DFT results

shorted capacitor of tetragonal (P4mm) BaTiO3 (001) on SrO-ended SrRuO3(001) and under TiN(001), 17 cation planes thick, ending in TiO2, cubic perovskite SrRuO3 and rock-salt TiN strained to fit the film, abrupt single-domain model, polarized away from the top interface, reached by spontaneous reversal from the opposite polarity by RPBE on r2SCAN+rVV10 geometries (remark: the same calculation in HSE06 missed its lab check; the top electrode is strained by up to 6.1%; sensitive to spin; carriers spilled into the film in r2SCAN+rVV10, so barriers and fields reflect a pinned band edge, not the interface) → electron barrier (interface that the polarization points away from) -0.02 eV, electron barrier (interface that the polarization points toward) 0.00 eV, hole barrier (interface that the polarization points away from) 1.93 eV, hole barrier (interface that the polarization points toward) 1.91 eV
short-circuited Ru(0001)/ZrO₂(111)/Ru(0001) capacitor with a polar Pca2_1 film, 6 cation planes thick, hcp Ru strained to fit the film, abrupt single-domain model, polarization counted from cubic fluorite, with 1 O added for each outermost cation at its top interface, polarized away from the top interface by HSE06 band edges on the r2SCAN+rVV10 line-up (remark: this method missed its lab check) → electron barrier (interface that the polarization points away from) 2.90 eV, electron barrier (interface that the polarization points toward) 2.35 eV, hole barrier (interface that the polarization points away from) 2.62 eV, hole barrier (interface that the polarization points toward) 3.18 eV
a shorted capacitor of polar (Pca21) Hf0.5Zr0.5O2 (111) between Rh(111) electrodes, 6 cation planes thick, ordered alloy, fcc Rh strained to fit the film, abrupt single-domain model, polarization counted from cubic fluorite, with 1/2 O removed and 1/2 F added for each outermost cation at its top interface, polarized away from the top interface by TASK on r2SCAN+rVV10 geometries (remark: the same calculation in HSE06 missed its lab check) → electron barrier (interface that the polarization points away from) 2.11 eV, electron barrier (interface that the polarization points toward) 2.57 eV, hole barrier (interface that the polarization points away from) 3.19 eV, hole barrier (interface that the polarization points toward) 2.72 eV
zero-bias junction of FE Hf₀.₅Zr₀.₅O₂(001) (Pca2_1) with Ti-terminated TiN(111) on both sides, thickness 8 cation planes, ordered alloy, rock-salt TiN strained to the film's in-plane lattice, abrupt single-domain, P relative to the cubic fluorite reference, Al in place of the metal of the top interface's first electrode plane, P oriented toward the top interface by RPBE on r2SCAN+rVV10 geometries (remark: the same calculation in HSE06 missed its lab check; electrons in the film probably pin an interface's barrier; the film became distorted at an interface) → electron barrier (interface that the polarization points away from) 0.87 eV, electron barrier (interface that the polarization points toward) 0.22 eV, hole barrier (interface that the polarization points away from) 3.28 eV, hole barrier (interface that the polarization points toward) 3.93 eV
wurtzite-structured Zn₀.₆₇Mg₀.₃₃O(0001) thin film with hafnium (0001) top and bottom electrodes shorted together, hcp hafnium contacts strained to fit a film 8 cation layers thick, ordered alloy with the less common cation in zigzag chains, single polarization domain by r2SCAN+rVV10 (remark: the same calculation in HSE06 missed its lab check; an interface reacted; a band edge is near the Fermi level in r2SCAN+rVV10, so carriers may spill into the film) → electron barrier (interface that the polarization points away from) -0.47 eV, electron barrier (interface that the polarization points toward) -0.26 eV, hole barrier (interface that the polarization points away from) 2.61 eV, hole barrier (interface that the polarization points toward) 2.40 eV
short-circuited Mo(110)/HfO₂(001)/Mo(110) capacitor with a polar Pca2_1 film, film of 8 cation layers, bcc Mo adopting the film's in-plane lattice, abrupt interfaces, one polarization domain, polarization with cubic fluorite as the zero, top-interface outermost cations each with 1/2 O less and 1/2 N more, P oriented toward the top interface by RPBE on r2SCAN+rVV10 geometries (remark: the same calculation in HSE06 missed its lab check) → electron barrier (interface that the polarization points away from) 1.68 eV, electron barrier (interface that the polarization points toward) 1.42 eV, hole barrier (interface that the polarization points away from) 2.87 eV, hole barrier (interface that the polarization points toward) 3.13 eV
short-circuited Ru(0001)/HfO₂(111)/Ru(0001) capacitor with a polar Pca2_1 film, 6 cation planes thick, hcp Ru strained to fit the film, abrupt single-domain model, polarization counted from cubic fluorite, with 1 O added for each outermost cation at its top interface, polarized away from the top interface by LDA on r2SCAN+rVV10 geometries (remark: the same calculation in HSE06 missed its lab check) → electron barrier (interface that the polarization points away from) 2.50 eV, electron barrier (interface that the polarization points toward) 1.94 eV, hole barrier (interface that the polarization points away from) 1.71 eV, hole barrier (interface that the polarization points toward) 2.27 eV
wurtzite Al₀.₆₇Sc₀.₃₃N(0001) capacitor with short-circuited Pt(111) electrodes, 8-cation-plane film, zigzag-chain ordered alloy, fcc Pt electrodes strained in-plane to match the film, sharp interfaces, single domain, terminal cation layer at the top interface fully substituted by Ga, P directed away from the top interface by r2SCAN+rVV10 (remark: the same calculation in HSE06 missed its lab check) → electron barrier (interface that the polarization points away from) 1.63 eV, electron barrier (interface that the polarization points toward) 2.22 eV, hole barrier (interface that the polarization points away from) 1.72 eV, hole barrier (interface that the polarization points toward) 1.13 eV
wurtzite-structured Al₀.₇₅Y₀.₂₅N(0001) thin film with cobalt (0001) top and bottom electrodes shorted together, single-domain film 8 cation planes thick, atomically sharp interfaces, less abundant cation ordered in zigzag chains, hexagonal close-packed cobalt strained to match the film by LDA on r2SCAN+rVV10 geometries (remark: the same calculation in HSE06 missed its lab check) → electron barrier (interface that the polarization points away from) 1.17 eV, electron barrier (interface that the polarization points toward) 1.41 eV, hole barrier (interface that the polarization points away from) 1.61 eV, hole barrier (interface that the polarization points toward) 1.37 eV
a shorted capacitor of polar (Pca21) Hf0.5Zr0.5O2 (001) on Ti-ended TiN(111) and under Ta-ended TaN(111), 8 cation planes thick, ordered alloy, rock-salt TiN and rock-salt TaN strained to fit the film, abrupt single-domain model, polarization counted from cubic fluorite, polarized toward the top interface by RPBE on r2SCAN+rVV10 geometries (remark: the same calculation in HSE06 missed its lab check) → electron barrier (interface that the polarization points away from) 0.88 eV, electron barrier (interface that the polarization points toward) 1.63 eV, hole barrier (interface that the polarization points away from) 3.29 eV, hole barrier (interface that the polarization points toward) 2.54 eV
short-circuited Mo(110)/ZrO₂(001)/Mo(110) capacitor with a polar Pca2_1 film, 8 cation planes thick, bcc Mo strained to fit the film, abrupt single-domain model, polarization counted from cubic fluorite, with 1/2 F added for each outermost cation at its top interface, polarized away from the top interface by TASK on r2SCAN+rVV10 geometries (remark: the same calculation in HSE06 missed its lab check) → electron barrier (interface that the polarization points away from) 1.74 eV, electron barrier (interface that the polarization points toward) 1.70 eV, hole barrier (interface that the polarization points away from) 3.39 eV, hole barrier (interface that the polarization points toward) 3.42 eV
short-circuited oxide capacitor of tetragonal BaTiO₃ (001) (P4mm) on SrRuO₃(001) and under SrVO₃(001), both electrodes with SrO termination, 17 cation planes thick, ending in TiO2, cubic perovskite SrRuO3 and cubic perovskite SrVO3 strained to fit the film, abrupt single-domain model, polarized away from the top interface, reached by spontaneous reversal from the opposite polarity by RPBE on r2SCAN+rVV10 geometries (remark: the same calculation in HSE06 missed its lab check; sensitive to spin; a band edge is near the Fermi level in r2SCAN+rVV10, so carriers may spill into the film) → electron barrier (interface that the polarization points away from) 0.45 eV, electron barrier (interface that the polarization points toward) 0.06 eV, hole barrier (interface that the polarization points away from) 1.46 eV, hole barrier (interface that the polarization points toward) 1.85 eV